Computed values

* tetragonal Mn₆ZnSnN₂ [P4/mmm], +3% uniaxial strain along [100]: DFT (PBEsol) theoretical band gap 0.00 eV
* triclinic C₆H₅ClN₂ [P1̄], at 2 GPa: r2SCAN+D3(BJ)-ATM theoretical band gap 2.72 eV
* Co5Cu7 [Cmmm]: hybrid DFT (HSE06) theoretical band gap 0.00 eV
* monoclinic TaNb₂W₃Al₂ [C2]: r2SCAN+rVV10 theoretical band gap 0.00 eV